Simulation summary

Compound; Symmetry; Functional; Result
monoclinic C14H14O4; P2_1; r2SCAN with spin–orbit coupling; "spin-splitting energy ΔE (VB) 0.00 meV; spin splitting of the conduction band 0.00 meV"
monoclinic potassium cerium selenide (K2CeSe3); C2/m; r2SCAN with spin–orbit coupling; "spin-splitting energy ΔE (VB) 0.00 meV; valence-band spin-splitting constant 0.00 eV Å; spin splitting of the conduction band 0.00 meV; conduction-band spin-splitting constant α 0.00 eV Å"
monoclinic lanthanum indate; P2_1/m; r2SCAN with spin–orbit coupling; "spin-splitting energy ΔE (VB) 0.00 meV; valence-band spin-splitting constant 0.00 eV Å; spin splitting of the conduction band 0.00 meV; conduction-band spin-splitting constant α 0.00 eV Å"
tetragonal Sc2P3N7; P-42_1m; r2SCAN with spin–orbit coupling; "spin-splitting energy ΔE (VB) 0.00 meV; spin splitting of the conduction band 0.00 meV"
rhombohedral sodium lithium rhodium chloride (NaLi2RhCl6); R3; r2SCAN with spin–orbit coupling; "spin-splitting energy ΔE (VB) 7 meV; valence-band spin-splitting constant 0.06 eV Å; spin splitting of the conduction band 2 meV"
monoclinic thallium bismuth bromide (TlBiBr4); C2/c; r2SCAN with spin–orbit coupling; "spin-splitting energy ΔE (VB) 0.00 meV; valence-band spin-splitting constant 0.00 eV Å; spin splitting of the conduction band 0.00 meV; conduction-band spin-splitting constant α 0.00 eV Å"
trigonal strontium niobium oxide (Sr5Nb4O15); P-3m1; r2SCAN with spin–orbit coupling; "spin-splitting energy ΔE (VB) 0.00 meV; valence-band spin-splitting constant 0.00 eV Å; spin splitting of the conduction band 0.00 meV; conduction-band spin-splitting constant α 0.00 eV Å"
Fr2HfS3; Cmcm; r2SCAN with spin–orbit coupling; "spin-splitting energy ΔE (VB) 0.00 meV; valence-band spin-splitting constant 0.00 eV Å; spin splitting of the conduction band 0.00 meV; conduction-band spin-splitting constant α 0.00 eV Å"
orthorhombic sodium tantalate; Cmcm; r2SCAN with spin–orbit coupling; "spin-splitting energy ΔE (VB) 0.00 meV; valence-band spin-splitting constant 0.00 eV Å; spin splitting of the conduction band 0.00 meV; conduction-band spin-splitting constant α 0.00 eV Å"
triclinic C12H9NO4S2; P-1; r2SCAN with spin–orbit coupling; "spin-splitting energy ΔE (VB) 0.00 meV; valence-band spin-splitting constant 0.00 eV Å; spin splitting of the conduction band 0.00 meV; conduction-band spin-splitting constant α 0.00 eV Å"
trigonal AcIF2; P-3m1; r2SCAN with spin–orbit coupling; "spin-splitting energy ΔE (VB) 0.00 meV; valence-band spin-splitting constant 0.00 eV Å; spin splitting of the conduction band 0.00 meV; conduction-band spin-splitting constant α 0.00 eV Å"
LiTlPtF6; P-31c; r2SCAN with spin–orbit coupling; "spin-splitting energy ΔE (VB) 0.00 meV; valence-band spin-splitting constant 0.00 eV Å; spin splitting of the conduction band 0.00 meV; conduction-band spin-splitting constant α 0.00 eV Å"